First-principles data

Nb$_2$Mn$_2$Al [C2/m, No. 12] was studied in DFT-PBEsol, where its heat of formation equals -0.20 eV/atom.

Within DFT-r2SCAN, V2Fe4Si5 [Ibam] is found to have a heat of formation of -0.37 eV/atom.

AsTeO$_4$Br [P4/n, No. 85] was studied in r2SCAN+rVV10, where its heat of formation equals -1.00 eV/atom.

Within DFT-r2SCAN, MgTi$_2$Au [P4/mmm, No. 123] is found to have a heat of formation of -0.29 eV/atom.

Within DFT-r2SCAN, SrLa$_2$NiTe$_5$ [P2$_1$/m, No. 11] is found to have a heat of formation of -1.48 eV/atom.

BaTmCuFeO5 [P4mm] was studied in r2SCAN+U, where its heat of formation equals -2.52 eV/atom.

Within r2SCAN+U, TaWO$_5$ [P2$_1$/c, No. 14] is found to have a heat of formation of -2.63 eV/atom.

In$_4$B [P2/m, No. 10] was studied in DFT-r2SCAN, where its heat of formation equals 0.07 eV/atom.

InThMo$_2$N$_5$ [P2$_1$/m, No. 11] was studied in r2SCAN+rVV10, where its heat of formation equals -0.82 eV/atom.

Within r2SCAN+rVV10, Pb$_3$TiO$_5$ [P2$_1$, No. 4] is found to have a heat of formation of -1.96 eV/atom.

Hf$_2$Mn$_4$Zn$_3$C$_3$ [C2/m, No. 12] was studied in DFT-r2SCAN, where its heat of formation equals -0.34 eV/atom.

Hf3CdB4 [R-3m] was studied in DFT-r2SCAN, where its heat of formation equals -0.81 eV/atom.

Within r2SCAN+U, Mg$_3$TiO$_4$ [P$\bar{3}$m1, No. 164] is found to have a heat of formation of -2.88 eV/atom.

Ni$_3$SnO$_5$ [C2, No. 5] was studied in r2SCAN+U+rVV10, where its heat of formation equals -1.40 eV/atom.

Within DFT-r2SCAN, NaFeSe2 [Fddd] is found to have a heat of formation of -0.76 eV/atom.

CoS [P4/nmm] was studied in r2SCAN+rVV10, where its heat of formation equals -0.36 eV/atom. In experiments on CoS (β, P63/mmc), the formation enthalpy is -19.8 kcal/mol (298 K).